Computed values

O vacancy near the a-Al₂O₃/ZnO(112̄0) interface, 5.5 Å into the ZnO from interface 1, total charge +2, reaction: H in the O vacancy + H on a nearby anion → the vacancy + H2 by HISS + transition-state theory with a kT/h prefactor (remark: one path at one site in one model; not checked against measurements) -> log10 of the zero-point-corrected reverse rate per second (at 125 °C) 7.1, log10 of the zero-point-corrected reverse rate per second (at 400 °C) 9.7
threefold-coordinated Si atom bonded to two Si and one O, close to the Al₂O₃/Si(001) interface, 0.6 Å into the Si from interface 1, the upper (001) face of Si against Al2O3, total charge 0, reaction: Si• + H2S → Si-SH + H by HISS + transition-state theory with a kT/h prefactor (remark: one path at one site in one model; the bonds that change differ from those named; the released atom ends up bonded, not free; only one step of a longer route, starting from an intermediate; not checked against measurements) -> log10 of the zero-point-corrected reverse rate per second (at 125 °C) 9.4, log10 of the zero-point-corrected reverse rate per second (at 400 °C) 11.1
SiO2 on Si0.5Ge0.5(001) strained to Si, Si dangling bond (backed by two Si and one Ge, a centre of the Pb family) near the interface, 0.9 Å into the Si0.5Ge0.5 from interface 1, total charge 0, reaction: Si-H → bare Si + H in a nearby bond by HSE06 + transition-state theory with a kT/h prefactor (remark: one path at one site in one model; more than one step, with one saddle converged; the products have a lower arrangement; this method missed its lab check) -> log10 of the zero-point-corrected reverse rate per second (at 125 °C) 6.1, log10 of the zero-point-corrected reverse rate per second (at 400 °C) 9.1
O-vacancy defect near the Hf₀.₅Zr₀.₅O₂(100) (orthorhombic)/Al₂O₃ (amorphous) interface, 0.1 Å into the orthorhombic Hf0.5Zr0.5O2 from interface 2, total charge +1, reaction: H in the O vacancy → the vacancy + H on a nearby anion by HSE06 + transition-state theory with a kT/h prefactor (remark: one path at one site in one model; the products have a lower arrangement; not checked against measurements) -> log10 of the zero-point-corrected reverse rate per second (at 125 °C) 7.7, log10 of the zero-point-corrected reverse rate per second (at 400 °C) 10.0
a Si dangling bond (backed by three Si) near the interface of SiO2 on Si(001) (model 3), 0.8 Å into the Si from interface 2, total charge 0, reaction: Si• + H2O → Si-OH + H by LC-ωPBE + transition-state theory with a kT/h prefactor (remark: one path at one site in one model; the bonds that change differ from those named; the released atom ends up bonded, not free; the products have a lower arrangement; not checked against measurements) -> log10 of the zero-point-corrected reverse rate per second (at 125 °C) 1.8, log10 of the zero-point-corrected reverse rate per second (at 400 °C) 6.5
an O vacancy near the interface of Si4O5N2 on Si(001), 4.7 Å into the amorphous Si4O5N2 from interface 1, total charge 0, reaction: among the atoms of Si-Si + HF, a step that breaks F-H and forms Si-H and Si-F by RPBE + transition-state theory with a kT/h prefactor (remark: one path at one site in one model; a more direct path may be much lower; may include a change elsewhere in the stack; the products have a lower arrangement; no saddle lies above both ends; not checked against measurements) -> log10 of the zero-point-corrected reverse rate per second (at 125 °C) -32.1, log10 of the zero-point-corrected reverse rate per second (at 400 °C) -13.5
Ge dangling-bond defect (three Si nearest neighbors) near the interface of SiO₂ with (001)-oriented relaxed Si₀.₇₅Ge₀.₂₅, 0.5 Å into the Si0.75Ge0.25 from interface 2, total charge 0, reaction: Ge• + HF → Ge-F + H by LC-ωPBE + transition-state theory with a kT/h prefactor (remark: one path at one site in one model; the released atom ends up bonded, not free; the products have a lower arrangement; not checked against measurements) -> log10 of the zero-point-corrected reverse rate per second (at 125 °C) -6.4, log10 of the zero-point-corrected reverse rate per second (at 400 °C) 1.7
a Ga dangling bond (backed by three As) near the interface of Al2O3 on In0.5Ga0.5As(110), 1.2 Å into the In0.5Ga0.5As from interface 1, the upper (110) face of In0.5Ga0.5As against Al2O3, total charge +1, reaction: Ga-H + H in a bond of the channel → bare Ga + H2 by HISS + transition-state theory with a kT/h prefactor (remark: one path at one site in one model; the bonds that change differ from those named; not checked against measurements) -> log10 of the zero-point-corrected reverse rate per second (at 125 °C) -3.4, log10 of the zero-point-corrected reverse rate per second (at 400 °C) 3.5
an O vacancy near the interface of nitrided SiO2 on the polar faces of 4H-SiC, 2.3 Å into the amorphous SiO2 from interface 1, the Si face, (0001), of 4H-SiC against nitrided SiO2, total charge +1, reaction: Si-H-Si → Si-Si + H on a nearby anion by HISS + transition-state theory with a kT/h prefactor (remark: one path at one site in one model; a higher saddle may be missing; the products have a lower arrangement; not checked against measurements) -> log10 of the zero-point-corrected reverse rate per second (at 125 °C) -4.9, log10 of the zero-point-corrected reverse rate per second (at 400 °C) 2.6
threefold-coordinated Si atom bonded to two Si and one O, close to the HfO₂/Si(001) interface, 0.4 Å into the Si from interface 1, the upper (001) face of Si against HfO2, total charge 0, reaction: Si• + H2S → Si-SH + H by r2SCAN+rVV10 + transition-state theory with a kT/h prefactor (remark: one path at one site in one model; the bonds that change differ from those named; the released atom ends up bonded, not free; not checked against measurements) -> log10 of the zero-point-corrected reverse rate per second (at 125 °C) 8.7, log10 of the zero-point-corrected reverse rate per second (at 400 °C) 10.6
Si DB backed by three Si atoms near the Si(001)/HfSiO₄ interface, 0.6 Å into the Si from interface 1, the upper (001) face of Si against HfSiO4, total charge +1, reaction: Si-H → bare Si + H in a nearby bond by HISS + transition-state theory with a kT/h prefactor (remark: one path at one site in one model; the same calculation in HSE06 missed its lab check) -> log10 of the zero-point-corrected reverse rate per second (at 125 °C) -0.1, log10 of the zero-point-corrected reverse rate per second (at 400 °C) 5.5
near-interface O vacancy in SiO₂/Ge(001), 0.5 Å into the amorphous SiO2 from interface 1, total charge 0, reaction: Si-Ge + H2 → Si-H + H-Ge by RPBE + transition-state theory with a kT/h prefactor (remark: one path at one site in one model; an end point may not be fully relaxed; may include a change elsewhere in the stack; more than one step, with one saddle converged; not checked against measurements) -> log10 of the zero-point-corrected reverse rate per second (at 125 °C) -4.3, log10 of the zero-point-corrected reverse rate per second (at 400 °C) 3.0
Ga dangling bond with two As and one O back-bond near the Al₂O₃/Ga-terminated GaAs(001) interface, 0.8 Å into the GaAs from interface 1, the upper cation-terminated (001) face of GaAs against Al2O3, total charge 0, reaction: among the atoms of Ga• + HF, a step that breaks As-Ga, Al-O and F-H and forms Al-F by LC-ωPBE + transition-state theory with a kT/h prefactor (remark: one path at one site in one model; a more direct path may be much lower; an end point may not be fully relaxed; not checked against measurements) -> log10 of the zero-point-corrected reverse rate per second (at 125 °C) -2.7, log10 of the zero-point-corrected reverse rate per second (at 400 °C) 3.9
N vacancy near the SiO₂/polar-Al₀.₂₅Ga₀.₇₅N interfaces, 0.7 Å into the Al0.25Ga0.75N from interface 2, the N face, (000-1), of Al0.25Ga0.75N against SiO2, total charge +2, reaction: H in the N vacancy → the vacancy + H on a nearby anion by r2SCAN + transition-state theory with a kT/h prefactor (remark: one path at one site in one model; may include a change elsewhere in the stack; the products have a lower arrangement; not checked against measurements) -> log10 of the zero-point-corrected reverse rate per second (at 125 °C) -4.2, log10 of the zero-point-corrected reverse rate per second (at 400 °C) 3.0
near-interface O vacancy in GeO₂/Ge(001), 5.1 Å into the amorphous GeO2 from interface 2, total charge 0, reaction: Ge-Ge + a free H atom → Ge• + H-Ge, or a bridge of H by HSE06 + transition-state theory with a kT/h prefactor (remark: one path at one site in one model; not checked against measurements) -> log10 of the zero-point-corrected reverse rate per second (at 125 °C) -13.6, log10 of the zero-point-corrected reverse rate per second (at 400 °C) -2.5
a Ge dangling bond (backed by two Si and one Ge) near the interface of SiO2 on relaxed Si0.25Ge0.75(001), 1.4 Å into the Si0.25Ge0.75 from interface 1, total charge 0, reaction: Ge• + NH3 → Ge-NH2 + H by r2SCAN + transition-state theory with a kT/h prefactor (remark: one path at one site in one model; the released atom ends up bonded, not free; an end point may not be fully relaxed; the products have a lower arrangement; not checked against measurements) -> log10 of the zero-point-corrected reverse rate per second (at 125 °C) 5.1, log10 of the zero-point-corrected reverse rate per second (at 400 °C) 8.5